Calculated properties

| Compound | System | Method | Remark | Result |
|---|---|---|---|---|
| amorphous In-Ga-Zn oxide (In:Ga:Zn = 5:1:3) | O atom (neighbours Ga at 1.85 Å (which has 4 O), Zn at 1.97 Å (4 O), In at 2.24 Å (6 O), Zn at 2.47 Å (4 O)), defect-free, quenched sample 2 | DFT-r2SCAN | not checked against measurements; a learned potential made the glass | initial-state O 1s core-level shift (CLS) from the mean O binding energy in the defect-free film 0.41 eV |
| amorphous InGaZnO_x (In/Ga/Zn molar ratio 3/1/1) | O atom (bonded to 1 In and 3 Zn; 2.66 Å from the defect) at an O vacancy holding one H (charge +1; as H on metal; the missing O was bonded to 1 In and 3 Zn; nearest metals In at 2.0 Å, Zn at 2.1 Å, Zn at 2.2 Å, Zn at 2.7 Å and Zn at 3.2 Å) | DFT-r2SCAN | not checked against measurements; a learned potential made the glass; without the cell's charged background, about 0.2 eV higher per unit of positive charge; with the core hole its sign may differ | initial-state O 1s core-level shift (CLS) from the mean O binding energy in the defect-free film 0.22 eV; initial-state contribution to the O 1s binding energy shift, referenced to the same atom with no defect present 0.40 eV |
| low-density non-crystalline InGaZnO4 (mass density 5.53 g/cm³) | O atom (bonded to 3 In and 1 Ga; 3.41 Å from the defect) at an O vacancy holding two H (charge +2; as one H on metal and a hydroxyl; the missing O was bonded to 1 In, 1 Ga and 1 Zn; nearest metals Zn at 1.9 Å, In at 2.1 Å, Ga at 2.7 Å, Zn at 3.4 Å and Zn at 3.4 Å) | DFT-r2SCAN | not checked against measurements; a learned potential made the glass; without the cell's charged background, about 0.2 eV higher per unit of positive charge; with the core hole its sign may differ | initial-state O 1s core-level shift (CLS) from the mean O binding energy in the defect-free film 0.73 eV; initial-state contribution to the O 1s binding energy shift, referenced to the same atom with no defect present 0.17 eV |
| amorphous InGaZnO_x (In/Ga/Zn molar ratio 10/1/1) | O atom (bonded to 3 In; 2.59 Å from the defect) at an O vacancy (charge 0; the missing O was bonded to 3 In; nearest metals In at 1.8 Å, In at 1.8 Å, In at 3.0 Å, In at 3.2 Å and In at 3.5 Å) | DFT-r2SCAN | not checked against measurements; a learned potential made the glass; with the core hole its sign may differ | initial-state O 1s core-level shift (CLS) from the mean O binding energy in the defect-free film -0.07 eV; initial-state contribution to the O 1s binding energy shift, referenced to the same atom with no defect present 0.04 eV |
| amorphous InGaZnO_x (In/Ga/Zn molar ratio 2/1/1) | O atom (bonded to 2 In and 1 Ga; 3.13 Å from the defect) at an O vacancy (charge 0; the missing O was bonded to 1 In, 1 Ga and 1 Zn; nearest metals Ga at 1.5 Å, In at 1.7 Å, Zn at 2.0 Å, Ga at 3.1 Å and Zn at 3.5 Å) | DFT-r2SCAN | not checked against measurements; a learned potential made the glass; with the core hole its sign may differ | initial-state O 1s core-level shift (CLS) from the mean O binding energy in the defect-free film -0.58 eV; initial-state contribution to the O 1s binding energy shift, referenced to the same atom with no defect present -0.05 eV |
| a-InZnO (In:Zn = 1:1) | O atom (bonded to 2 In and 2 Zn; 2.92 Å from the defect) at an O vacancy (charge +2; the missing O was bonded to 3 In and 1 Zn; nearest metals Zn at 2.1 Å, In at 2.4 Å, In at 2.6 Å, In at 2.7 Å and Zn at 2.8 Å) | DFT-r2SCAN | not checked against measurements; a learned potential made the glass; without the cell's charged background, about 0.2 eV higher per unit of positive charge; with the core hole its sign may differ | initial-state O 1s core-level shift (CLS) from the mean O binding energy in the defect-free film -0.15 eV; initial-state contribution to the O 1s binding energy shift, referenced to the same atom with no defect present 0.12 eV |
| amorphous InGaZnO_x (In/Ga/Zn molar ratio 1/3/2) | O atom (bonded to 2 Ga and 1 Zn; 2.81 Å from the defect) at an O vacancy holding one H (charge +1; as H on metal; the missing O was bonded to 2 Ga and 1 Zn; nearest metals Ga at 2.0 Å, Ga at 2.0 Å, Zn at 2.9 Å, Ga at 3.2 Å and Ga at 3.3 Å) | DFT-r2SCAN | not checked against measurements; a learned potential made the glass; without the cell's charged background, about 0.2 eV higher per unit of positive charge; with the core hole its sign may differ | initial-state O 1s core-level shift (CLS) from the mean O binding energy in the defect-free film 0.73 eV; initial-state contribution to the O 1s binding energy shift, referenced to the same atom with no defect present 0.28 eV |
| amorphous InGaZnO_x (In/Ga/Zn molar ratio 4/1/1) | O atom (bonded to 4 In; 2.91 Å from the defect) at interstitial H (charge -1; as a hydroxyl; nearest metals Zn at 2.2 Å, In at 2.4 Å, In at 2.6 Å, Ga at 2.7 Å and Zn at 3.2 Å) | DFT-r2SCAN | not checked against measurements; a learned potential made the glass; the structure isn't a minimum in HSE06; metals trap two of the electrons, and in HSE06 such forms are almost never as stable as charge +1; includes a lasting rearrangement of the glass; without the cell's charged background, about 0.2 eV higher per unit of positive charge; with the core hole its sign may differ | initial-state O 1s core-level shift (CLS) from the mean O binding energy in the defect-free film 0.03 eV; initial-state contribution to the O 1s binding energy shift, referenced to the same atom with no defect present 0.61 eV |
| amorphous In-Ga-Zn oxide (In:Ga:Zn = 2:2:1) | O atom (bonded to 2 In and 1 Ga; 2.34 Å from the defect) at interstitial H (charge +1; as a hydroxyl; nearest metals In at 2.6 Å, In at 2.8 Å, In at 2.9 Å, In at 3.0 Å and Ga at 3.1 Å) | DFT-r2SCAN | not checked against measurements; a learned potential made the glass; without the cell's charged background, about 0.2 eV higher per unit of positive charge; with the core hole its sign may differ | initial-state O 1s core-level shift (CLS) from the mean O binding energy in the defect-free film -0.09 eV; initial-state contribution to the O 1s binding energy shift, referenced to the same atom with no defect present 0.11 eV |
| amorphous InGaZnO_x (In/Ga/Zn molar ratio 1/2/1) | O atom (neighbours Ga at 1.88 Å (which has 4 O), Ga at 1.93 Å (4 O), In at 2.11 Å (6 O), In at 2.51 Å (6 O); 2.37 Å from the defect) at an O vacancy holding one H (charge -1; as H on metal; the missing O was bonded to 1 In and 2 Ga; nearest metals In at 1.6 Å, Ga at 1.7 Å, Ga at 2.0 Å, Zn at 3.4 Å and In at 3.8 Å) | DFT-r2SCAN | not checked against measurements; a learned potential made the glass; metals trap two of the electrons, and in HSE06 such forms are almost never as stable as charge +1; without the cell's charged background, about 0.2 eV higher per unit of positive charge; with the core hole its sign may differ | initial-state O 1s core-level shift (CLS) from the mean O binding energy in the defect-free film -0.45 eV; initial-state contribution to the O 1s binding energy shift, referenced to the same atom with no defect present -0.33 eV |
| a-InGaO (In:Ga = 3:1) | O atom (bonded to 2 In and 2 Ga; 2.97 Å from the defect) at an O vacancy holding two H (charge 0; as two H on metals; the missing O was bonded to 1 In and 2 Ga; nearest metals Ga at 1.8 Å, In at 2.2 Å, Ga at 2.5 Å, Ga at 2.9 Å and Ga at 3.5 Å) | DFT-r2SCAN | not checked against measurements; a learned potential made the glass; with the core hole its sign may differ | initial-state O 1s core-level shift (CLS) from the mean O binding energy in the defect-free film -0.14 eV; initial-state contribution to the O 1s binding energy shift, referenced to the same atom with no defect present 0.11 eV |
| amorphous InGaZnO_x (In/Ga/Zn molar ratio 2/1/3) | O atom (bonded to 1 In and 2 Zn; to 1 In and 3 Zn without the defect; 3.83 Å from the defect) at interstitial H (charge +1; as a hydroxyl; nearest metals In at 2.3 Å, Zn at 2.5 Å, In at 2.6 Å, Zn at 3.0 Å and In at 3.1 Å) | DFT-r2SCAN | not checked against measurements; a learned potential made the glass; without the cell's charged background, about 0.2 eV higher per unit of positive charge; with the core hole its sign may differ | initial-state O 1s core-level shift (CLS) from the mean O binding energy in the defect-free film -0.73 eV; initial-state contribution to the O 1s binding energy shift, referenced to the same atom with no defect present 0.28 eV |
| amorphous HfO2 film on amorphous InGaZnO4 | model's only O atom bonded to two Zn, one Hf and one In in the amorphous InGaZnO4 in a stack | PBEsol on HSE06 geometries | atoms' shifts narrowly missed their lab check; one small model of the interface | O 1s binding energy shift without final-state screening, with zero at the mean line inside the amorphous InGaZnO4 film -0.29 eV |
| a-InGaO (In:Ga = 1:2) | O atom (bonded to 2 In and 1 Ga; to 2 In and 2 Ga without the defect; 2.21 Å from the defect) at an O vacancy (charge +2; the missing O was bonded to 1 In and 2 Ga; nearest metals Ga at 1.8 Å, Ga at 2.2 Å, In at 2.7 Å, Ga at 3.5 Å and Ga at 3.5 Å) | DFT-r2SCAN | not checked against measurements; a learned potential made the glass; includes a lasting rearrangement of the glass; without the cell's charged background, about 0.2 eV higher per unit of positive charge; with the core hole its sign may differ | initial-state O 1s core-level shift (CLS) from the mean O binding energy in the defect-free film -0.01 eV; initial-state contribution to the O 1s binding energy shift, referenced to the same atom with no defect present 0.39 eV |
| a-InZnO (In:Zn = 1:3) | O atom (bonded to 4 Zn; 3.58 Å from the defect) at interstitial H (charge +1; as a hydroxyl; nearest metals Zn at 2.5 Å, Zn at 2.5 Å, Zn at 2.5 Å, Zn at 2.6 Å and Zn at 2.7 Å) | DFT-r2SCAN | not checked against measurements; a learned potential made the glass; without the cell's charged background, about 0.2 eV higher per unit of positive charge; with the core hole its sign may differ | initial-state O 1s core-level shift (CLS) from the mean O binding energy in the defect-free film 0.13 eV; initial-state contribution to the O 1s binding energy shift, referenced to the same atom with no defect present 0.06 eV |
| a-InGaO (In:Ga = 1:1) | O atom (bonded to 2 In and 2 Ga; to 2 In and 1 Ga without the defect; 2.58 Å from the defect) at interstitial H (charge -1; as H on metal; nearest metals In at 1.9 Å, In at 2.0 Å, Ga at 2.6 Å, In at 2.9 Å and Ga at 3.4 Å) | DFT-r2SCAN | not checked against measurements; a learned potential made the glass; usually not the lowest form at this charge; includes a lasting rearrangement of the glass; without the cell's charged background, about 0.2 eV higher per unit of positive charge; with the core hole its sign may differ | initial-state O 1s core-level shift (CLS) from the mean O binding energy in the defect-free film 0.47 eV; initial-state contribution to the O 1s binding energy shift, referenced to the same atom with no defect present 0.33 eV |
| a-InZnO (In:Zn = 1:2) | O atom (bonded to 3 In; to 3 In and 1 Zn without the defect; 3.87 Å from the defect) at an O vacancy (charge +2; the missing O was bonded to 4 In; nearest metals In at 2.1 Å, In at 2.2 Å, In at 2.4 Å, In at 2.8 Å and Zn at 3.0 Å) | DFT-r2SCAN | not checked against measurements; a learned potential made the glass; includes a lasting rearrangement of the glass; without the cell's charged background, about 0.2 eV higher per unit of positive charge; with the core hole its sign may differ | initial-state O 1s core-level shift (CLS) from the mean O binding energy in the defect-free film -0.14 eV; initial-state contribution to the O 1s binding energy shift, referenced to the same atom with no defect present -0.24 eV |
| amorphous InGaZnO_x (In/Ga/Zn molar ratio 4/2/3) | O atom (bonded to 1 In, 1 Ga and 2 Zn; 2.85 Å from the defect) at an O vacancy (charge 0; the missing O was bonded to 1 In and 2 Ga; nearest metals Ga at 1.5 Å, In at 1.7 Å, Ga at 2.9 Å, In at 3.0 Å and Zn at 3.2 Å) | DFT-r2SCAN | not checked against measurements; a learned potential made the glass; with the core hole its sign may differ | initial-state O 1s core-level shift (CLS) from the mean O binding energy in the defect-free film -0.10 eV; initial-state contribution to the O 1s binding energy shift, referenced to the same atom with no defect present 0.04 eV |
| amorphous In-Ga-Zn oxide (In:Ga:Zn = 5:1:6) | O atom (bonded to 2 In and 2 Zn; to 2 In and 1 Zn without the defect; 3.43 Å from the defect) at interstitial H (charge -1; as a hydroxyl; nearest metals Zn at 2.1 Å, In at 2.4 Å, Zn at 2.5 Å, Zn at 2.6 Å and Zn at 2.9 Å) | DFT-r2SCAN | not checked against measurements; a learned potential made the glass; the structure isn't a minimum in HSE06; it may ionize in a larger cell; metals trap two of the electrons, and in HSE06 such forms are almost never as stable as charge +1; includes a lasting rearrangement of the glass; without the cell's charged background, about 0.2 eV higher per unit of positive charge; with the core hole its sign may differ | initial-state O 1s core-level shift (CLS) from the mean O binding energy in the defect-free film -0.28 eV; initial-state contribution to the O 1s binding energy shift, referenced to the same atom with no defect present -0.20 eV |
| amorphous In2O3 | O atom (neighbours In at 2.02 Å (which has 6 O), In at 2.04 Å (5 O), In at 2.18 Å (6 O); 3.59 Å from the defect) at interstitial H (charge -1; as H on metal; nearest metals In at 1.8 Å, In at 2.2 Å, In at 2.8 Å, In at 3.4 Å and In at 3.5 Å) | DFT-r2SCAN | not checked against measurements; a learned potential made the glass; usually not the lowest form at this charge; without the cell's charged background, about 0.2 eV higher per unit of positive charge; with the core hole its sign may differ | initial-state O 1s core-level shift (CLS) from the mean O binding energy in the defect-free film -0.49 eV; initial-state contribution to the O 1s binding energy shift, referenced to the same atom with no defect present -0.29 eV |
| amorphous InGaZnO_x (In/Ga/Zn molar ratio 1/4/1) | O atom (bonded to 3 Ga; 2.61 Å from the defect) at interstitial H (charge -1; as H on metal; nearest metals Ga at 1.6 Å, Ga at 2.5 Å, In at 2.7 Å, Ga at 2.9 Å and Ga at 3.4 Å) | DFT-r2SCAN | not checked against measurements; a learned potential made the glass; usually not the lowest form at this charge; without the cell's charged background, about 0.2 eV higher per unit of positive charge; with the core hole its sign may differ | initial-state O 1s core-level shift (CLS) from the mean O binding energy in the defect-free film -0.57 eV; initial-state contribution to the O 1s binding energy shift, referenced to the same atom with no defect present -0.04 eV |
| amorphous In-Ga-Zn oxide (In:Ga:Zn = 1:3:6) | O atom (bonded to 1 In and 3 Zn; to 4 Zn without the defect; 3.84 Å from the defect) at interstitial H (charge +1; as a hydroxyl; nearest metals Zn at 2.5 Å, Zn at 2.5 Å, In at 2.7 Å, Ga at 2.9 Å and Zn at 3.0 Å) | DFT-r2SCAN | not checked against measurements; a learned potential made the glass; the structure isn't a minimum in HSE06; without the cell's charged background, about 0.2 eV higher per unit of positive charge; with the core hole its sign may differ | initial-state O 1s core-level shift (CLS) from the mean O binding energy in the defect-free film -0.03 eV; initial-state contribution to the O 1s binding energy shift, referenced to the same atom with no defect present 0.01 eV |
| amorphous InGaZnO_x (In/Ga/Zn molar ratio 2/1/2) | O atom (bonded to 2 In and 2 Zn; 2.72 Å from the defect) at an O vacancy holding one H (charge -1; as H on metal; the missing O was bonded to 3 In; nearest metals In at 2.1 Å, In at 2.1 Å, In at 2.2 Å, Ga at 3.3 Å and In at 3.3 Å) | DFT-r2SCAN | not checked against measurements; a learned potential made the glass; metals trap two of the electrons, and in HSE06 such forms are almost never as stable as charge +1; without the cell's charged background, about 0.2 eV higher per unit of positive charge; with the core hole its sign may differ | initial-state O 1s core-level shift (CLS) from the mean O binding energy in the defect-free film 0.17 eV; initial-state contribution to the O 1s binding energy shift, referenced to the same atom with no defect present 0.05 eV |
| amorphous InGaZnO_x (In/Ga/Zn molar ratio 3/1/2) | O atom (bonded to 3 In and 1 Zn; 3.89 Å from the defect) at interstitial H (charge -1; as a hydroxyl; nearest metals In at 2.3 Å, In at 2.4 Å, In at 2.4 Å, In at 2.8 Å and In at 2.9 Å) | DFT-r2SCAN | not checked against measurements; a learned potential made the glass; it may ionize in a larger cell; metals trap two of the electrons, and in HSE06 such forms are almost never as stable as charge +1; without the cell's charged background, about 0.2 eV higher per unit of positive charge; with the core hole its sign may differ | initial-state O 1s core-level shift (CLS) from the mean O binding energy in the defect-free film 0.17 eV; initial-state contribution to the O 1s binding energy shift, referenced to the same atom with no defect present -0.31 eV |